First-principles data

Crystal & Case & Method & Remark & Maximum possible log10 k∞ at 200 °C, k∞ in s⁻¹ & Maximum possible log10 k∞ at 300 °C, k∞ in s⁻¹ & Maximum possible log10 k∞ at 400 °C, k∞ in s⁻¹ \\
\hline
gas-phase reaction [InF]2 → 2 InF & - & a collision-limit estimate on ωB97M-V//PBE0-D3(BJ) & not checked against measurements & 1.5 & 4.0 & 5.9 \\
gas-phase reaction W(OtBu)5 → W(OtBu)4 + OtBu & - & a collision-limit estimate on r2SCAN-D4//PBE0-D3(BJ) & not checked against measurements & -9.1 & -3.8 & -0.1 \\
gas-phase reaction [Al(OMe)3]2 → 2 Al(OMe)3 & - & a collision-limit estimate on r2SCAN-D4//PBE0-D3(BJ) & not checked against measurements & -10.0 & -4.9 & -1.3 \\
the gas-phase reaction [Y(OH)3]2 → 2 Y(OH)3 & - & a collision-limit estimate on PBE0-D3(BJ) & not checked against measurements & -10.3 & -5.3 & -1.8 \\
gas-phase reaction P(iPr)3 → P(iPr)2 + iPr & - & a collision-limit estimate on PBE0-D3(BJ) & not checked against measurements & -7.9 & -2.9 & 0.5 \\
gas-phase reaction ZrF4(OMe2) → ZrF4 + Me2O & - & a collision-limit estimate on ωB97M-V//PBE0-D3(BJ) & not checked against measurements & 8.1 & 9.7 & 10.8 \\
gas-phase reaction Se(OtBu)2 → Se(OtBu) + OtBu & - & a collision-limit estimate on ωB97M-V//PBE0-D3(BJ) & not checked against measurements & -6.4 & -1.7 & 1.6 \\
gas-phase reaction SiBr4 → SiBr3 + Br & - & a collision-limit estimate on ωB97M(2)//PBE0-D3(BJ) & not checked against measurements & -23.0 & -15.9 & -10.9 \\
the gas-phase reaction Si(GeH3)F3 → SiF3 + GeH3 & - & a collision-limit estimate on r2SCAN-D4//PBE0-D3(BJ) & not checked against measurements & -15.9 & -10.0 & -5.8 \\
gas-phase reaction WCl5(NH2) → WCl4(NH2) + Cl & - & a collision-limit estimate on PBE0-D3(BJ) & not checked against measurements & -3.9 & -0.2 & 2.3 \\
gas-phase reaction PF4 → PF3 + F & - & a collision-limit estimate on ωB97M(2)//PBE0-D3(BJ) & not checked against measurements & -7.8 & -3.5 & -0.5 \\
the gas-phase reaction [La(SiH3)3]2 → 2 La(SiH3)3 & - & a collision-limit estimate on CCSD(T)//PBE0-D3(BJ) & not checked against measurements; a species has a lower, rearranged form & -12.4 & -6.0 & -1.6 \\
gas-phase reaction HfBr(NMe2)3 → Hf(NMe2)3 + Br & - & a collision-limit estimate on ωB97M(2)//PBE0-D3(BJ) & not checked against measurements & -36.6 & -27.3 & -20.7 \\
gas-phase reaction Ti(NMe2)3(NEt2) → Ti(NMe2)3 + NEt2 & - & a collision-limit estimate on PBE0-D3(BJ) & not checked against measurements & -14.7 & -8.7 & -4.5 \\
the gas-phase reaction ZrCl3(NHtBu) → ZrCl3 + NHtBu & - & a collision-limit estimate on CCSD(T)//PBE0-D3(BJ) & not checked against measurements & -25.6 & -17.7 & -12.1 \\
gas-phase reaction Cr(guan)3 → Cr(guan)2 + guan & guan: N,N'-diisopropyl-2-dimethylamidoguanidinato & a collision-limit estimate on ωB97M-V//PBE0-D3(BJ) & not checked against measurements & -6.3 & -1.3 & 2.2 \\
gas-phase reaction Ir(C5Me5)(CO)2 → Ir(C5Me5)(CO) + CO & - & a collision-limit estimate on CCSD(T)//PBE0-D3(BJ) & not checked against measurements; a ground state's spin is unsure & -11.2 & -5.9 & -2.2 \\
gas-phase reaction TeHCl → TeCl + H & - & a collision-limit estimate on ωB97M-V//PBE0-D3(BJ) & not checked against measurements; spin-orbit coupling is treated only roughly & -12.1 & -7.3 & -3.9 \\
the gas-phase reaction HfCl4(py) → HfCl4 + pyridine & py: pyridine & a collision-limit estimate on CCSD(T)//PBE0-D3(BJ) & not checked against measurements & 7.0 & 8.9 & 10.2 \\
the gas-phase reaction WOCl4(NHMe2) → WOCl4 + HNMe2 & - & a collision-limit estimate on ωB97M(2)//PBE0-D3(BJ) & not checked against measurements & 6.6 & 8.7 & 10.1 \\
the gas-phase reaction Ir(nacnac)3 → Ir(nacnac)2 + nacnac & nacnac: N,N'-dimethyl-2,4-pentanediiminato & a collision-limit estimate on r2SCAN-D4//PBE0-D3(BJ) & not checked against measurements & -12.2 & -6.0 & -1.6 \\
gas-phase reaction Mo(CO)5(thf) → Mo(CO)5 + THF & thf: tetrahydrofuran & a collision-limit estimate on r2SCAN-D4//PBE0-D3(BJ) & not checked against measurements & 6.7 & 8.8 & 10.2 \\
gas-phase reaction AlH3(NH2Me) → AlH3 + MeNH2 & - & a collision-limit estimate on PBE0-D3(BJ) & not checked against measurements & 2.8 & 5.3 & 7.0 \\
the gas-phase reaction SiCl3(OPh) → SiCl3 + OPh & - & a collision-limit estimate on CCSD(T)//PBE0-D3(BJ) & not checked against measurements & -26.1 & -18.0 & -12.4 \\